Calculated properties

perovskite SrTiO3 with 5 Zr for Ti in 8 formula units, one quasi-random cell, stress-free, space group P1, pseudocubic axes a ≤ b ≤ c / LDA (remark: not checked against measurements; omits the quantum motion that keeps real SrTiO3 non-polar; includes local shifts around the defects) / mean Ti polar displacement along the a axis 0.079 angstrom / mean polar displacement Δ_Ti along b 0.074 angstrom / mean Ti polar displacement along the c axis 0.003 angstrom
r-TiO2 (rutile phase), (101) film strained 50% of the way to the lattice of SnO2, space group P1, the ideal rutile cell's axes / LDA (remark: not checked against measurements; its symmetry isn't settled; undoped rutile TiO2 comes out much too soft) / mean Ti polar displacement along the a axis 0.001 angstrom / mean polar displacement Δ_Ti along b 0.000 angstrom / mean Ti polar displacement along the c axis 0.001 angstrom / P_ion (formal charges) 0.3 μC/cm2
perovskite CaTiO3 with 1 Sc and 1 Nb both substituting for Ti per 8 formula units, zero-stress geometry in P1, lowest-energy atomic arrangement found, axes chosen so that apc ≤ bpc ≤ cpc / LDA (remark: not checked against measurements; includes local shifts around the defects) / mean Ti polar displacement along the a axis 0.008 angstrom / mean polar displacement Δ_Ti along b 0.031 angstrom / mean Ti polar displacement along the c axis 0.013 angstrom
rutile-type TiO2 with 2 substitutional Al on the Ti sublattice and 1 vacancy on the O sublattice per 24-formula-unit cell, lowest arrangement found, stress-free, space group Amm2, the ideal rutile cell's axes a ≤ b / LDA (remark: not checked against measurements; functionals disagree on whether it's polar; undoped rutile TiO2 comes out much too soft; includes local shifts around the defects) / mean Ti polar displacement along the a axis 0.013 angstrom / mean polar displacement Δ_Ti along b 0.013 angstrom / mean Ti polar displacement along the c axis 0.000 angstrom
r-TiO2 (rutile phase), coherent (111) epitaxy on RuO2, film symmetry Cm, indexed on the ideal rutile cell with a ≤ b / LDA (remark: not checked against measurements; its symmetry isn't settled; undoped rutile TiO2 comes out much too soft) / mean Ti polar displacement along the a axis 0.000 angstrom / mean polar displacement Δ_Ti along b 0.000 angstrom / mean Ti polar displacement along the c axis 0.000 angstrom / P_ion (formal charges) 0.1 μC/cm2
rutile TiO2 with 1 Ba for Ti and 1 O vacancy in 12 formula units, lowest arrangement found, stress-free, space group P1, the ideal rutile cell's axes a ≤ b / PBEsol (remark: not checked against measurements; the rutile cell is probably only metastable; the rutile cell is partly reconstructed; the rutile cell can't hold a distortion that may lower it; undoped rutile TiO2 comes out much too soft; includes local shifts around the defects) / mean Ti polar displacement along the a axis 0.022 angstrom / mean polar displacement Δ_Ti along b 0.016 angstrom / mean Ti polar displacement along the c axis 0.050 angstrom
anatase-phase TiO2 in which 1 In and 1 Sb replace Ti atoms in a cell of 8 formula units, lowest in energy of the arrangements tried, cell shape and volume relaxed, space group P1, parent anatase cell axes with a ≤ b / PBEsol (remark: not checked against measurements; includes local shifts around the defects) / mean Ti polar displacement along the a axis 0.024 angstrom / mean polar displacement Δ_Ti along b 0.010 angstrom / mean Ti polar displacement along the c axis 0.008 angstrom
4-formula-unit SrTiO3 perovskite supercell with 1 Zr substituted for Ti, (001)-oriented film under +3% biaxial strain, space group P1, pseudocubic setting with a ≤ b / r2SCAN+rVV10 (remark: not checked against measurements; for one orientation of the dopants; its symmetry isn't settled; omits the quantum motion that keeps real SrTiO3 non-polar; includes local shifts around the defects) / mean Ti polar displacement along the a axis 0.142 angstrom / mean polar displacement Δ_Ti along b 0.142 angstrom / mean Ti polar displacement along the c axis 0.006 angstrom
rutile-phase TiO2 containing 1 Al in place of Ti and 1 F in place of O per 8 formula units, most energetically favorable configuration examined, (001) film with 0% biaxial misfit strain, symmetry Cm, ideal rutile parent-cell axes a ≤ b / PBEsol (remark: not checked against measurements; undoped rutile TiO2 comes out much too soft; includes local shifts around the defects) / mean Ti polar displacement along the a axis 0.015 angstrom / mean polar displacement Δ_Ti along b 0.015 angstrom / mean Ti polar displacement along the c axis 0.057 angstrom
8-formula-unit SrTiO3 perovskite supercell with 5 Sn substituted for Ti, single SQS, zero stress, space group P1, pseudocubic axes with a ≤ b ≤ c / LDA (remark: not checked against measurements; omits the quantum motion that keeps real SrTiO3 non-polar; includes local shifts around the defects) / mean Ti polar displacement along the a axis 0.047 angstrom / mean polar displacement Δ_Ti along b 0.045 angstrom / mean Ti polar displacement along the c axis 0.000 angstrom
(N + F)-doped rutile TiO2 (8-f.u. cell, O sites substituted with 1 N and 1 F), lowest-energy configuration found, relaxed to zero stress, space group Cm, parent rutile axes with a ≤ b / LDA (remark: not checked against measurements; undoped rutile TiO2 comes out much too soft; includes local shifts around the defects) / mean Ti polar displacement along the a axis 0.009 angstrom / mean polar displacement Δ_Ti along b 0.009 angstrom / mean Ti polar displacement along the c axis 0.022 angstrom / P_ion (formal charges) 5.4 μC/cm2
perovskite-phase SrTiO3 with 2 tantalum substituted for titanium and 1 strontium vacancy for every 8 formula units, zero-stress geometry in P2, lowest-energy atomic arrangement found, axes chosen so that apc ≤ bpc ≤ cpc / r2SCAN+rVV10 (remark: not checked against measurements; omits the quantum motion that keeps real SrTiO3 non-polar; includes local shifts around the defects) / mean Ti polar displacement along the a axis 0.000 angstrom / mean polar displacement Δ_Ti along b 0.000 angstrom / mean Ti polar displacement along the c axis 0.100 angstrom
anatase TiO2 with 2 Nd for Ti and 1 O vacancy in 12 formula units, lowest arrangement found, stress-free, space group P1, the ideal anatase cell's axes a ≤ b / LDA (remark: not checked against measurements; the anatase cell is partly reconstructed; includes local shifts around the defects) / mean Ti polar displacement along the a axis 0.033 angstrom / mean polar displacement Δ_Ti along b 0.023 angstrom / mean Ti polar displacement along the c axis 0.009 angstrom / P_ion (formal charges) 12.1 μC/cm2
(111)-oriented SrTiO3/CaTiO3 perovskite superlattice, 1 and 1 cation planes in turn, stress-free, space group Pmn21, pseudocubic axes a ≤ b ≤ c / r2SCAN+rVV10 (remark: not checked against measurements; omits the quantum motion that keeps real SrTiO3 non-polar) / mean Ti polar displacement along the a axis 0.000 angstrom / mean polar displacement Δ_Ti along b 0.039 angstrom / mean Ti polar displacement along the c axis 0.039 angstrom
rutile-type TiO2 with 1 substitutional Ba on the Ti sublattice and 1 vacancy on the O sublattice per 8-formula-unit cell, lowest-energy configuration found, relaxed to zero stress, space group Cm, parent rutile axes with a ≤ b / r2SCAN+rVV10 (remark: not checked against measurements; the rutile cell is partly reconstructed; undoped rutile TiO2 comes out much too soft; includes local shifts around the defects) / mean Ti polar displacement along the a axis 0.008 angstrom / mean polar displacement Δ_Ti along b 0.008 angstrom / mean Ti polar displacement along the c axis 0.015 angstrom / P_ion (formal charges) 6.5 μC/cm2
rutile-type TiO2 with 2 substitutional Ga on the Ti sublattice and 1 vacancy on the O sublattice per 12-formula-unit cell, lowest arrangement found, stress-free, space group Pmm2, the ideal rutile cell's axes a ≤ b / LDA (remark: not checked against measurements; undoped rutile TiO2 comes out much too soft; includes local shifts around the defects) / mean Ti polar displacement along the a axis 0.007 angstrom / mean polar displacement Δ_Ti along b 0.007 angstrom / mean Ti polar displacement along the c axis 0.000 angstrom